Calculated properties

gaseous Zr(NH2), name: amidozirconium | binary-encounter-Bethe (BEB) theory on Hartree-Fock orbitals with an ωB97M-V threshold (remark: not checked against measurements; Hartree-Fock's electronic state may differ from DFT's; a ground state's spin is unsure) | electron-impact TICS at 8 eV 1.19 Å² | electron-impact TICS at 10 eV 2.48 Å² | electron-impact TICS at 12 eV 3.61 Å² | electron-impact TICS at 15 eV 4.99 Å² | electron-impact TICS at 20 eV 6.65 Å² | electron-impact TICS at 30 eV 8.28 Å²
amorphous In-Ga-Zn oxide (In:Ga:Zn = 2:1:1), Ga atom (neighbours O at 1.82, 1.88 and 1.88 Å; H at 1.63 Å; nearest metal Zn at 3.15 Å; 1.63 Å from the defect) at an O vacancy holding one H (charge -1; as H on metal; the missing O was bonded to 2 Ga and 1 Zn; nearest metals Ga at 1.7 Å, Ga at 1.9 Å, Zn at 2.4 Å, Ga at 2.6 Å and Ga at 3.7 Å) | DFT-r2SCAN (remark: not checked against measurements; a learned potential made the glass; the structure isn't a minimum in HSE06; metals trap two of the electrons, and in HSE06 such forms are almost never as stable as charge +1; without the cell's charged background, about 0.2 eV higher per unit of positive charge; with the core hole its sign may differ) | Ga 1s binding energy shift in the initial-state approximation, relative to the Ga mean in the pristine film 0.51 eV | ΔE$_B$(Ga 1s, initial state) with respect to the same site in the defect-free cell 0.40 eV
vacancy-compensated La-doped Pca2₁ Hf$_{0.5}$Zr$_{0.5}$O$_2$, La on 6.25% of cation sites and vacancies on 1.56% of O sites, (111) film, ε$_{xx}$ = ε$_{yy}$ = -3%, single SQS cell (Hf$_{15}$Zr$_{15}$La$_2$O$_{63}$) | r²SCAN+rVV10 | CN_eff(La) 7.0 | mean bond distance of La to its bonded neighbours 2.392 angstrom | CN_eff(Hf) 6.6 | mean bond distance of Hf to its bonded neighbours 2.111 angstrom | CN_eff(Zr) 6.5 | mean bond distance of Zr to its bonded neighbours 2.118 angstrom
a free-standing (001) film of 12 cation layers cut from polar orthorhombic (Pca21) HfO2, polar axis c, 1×2 cell, with 1 × (O²⁻ added on the positive face and O²⁻ taken off on the negative face) per 52 Å² cell | r²SCAN+rVV10 (remark: not checked against measurements) | surface stress f$_{xx}$ (x along the 5.01 Å cell edge, tensile > 0) 0.34 N/m | surface stress f$_⊥$ (perpendicular to the 5.01 Å cell edge, positive for tension) 2.03 N/m | absolute off-diagonal component of the surface stress tensor, with one axis along the 5.01 Å cell edge 1.57 N/m